First-principles data

RhC<sub>6</sub>N<sub>6</sub>H<sub>3</sub> (#162), +1.2% biaxial strain in the (0001) plane by DFT (PBEsol) => effective mass of electrons 2.07 mₑ
HfTiIn<sub>4</sub>Al<sub>6</sub> intermetallic (#121) by r2SCAN+D3(BJ)-ATM => near-Fermi-level density of states (DOS, window half-width ≈ 0.4 eV) 0.453 states/eV per atom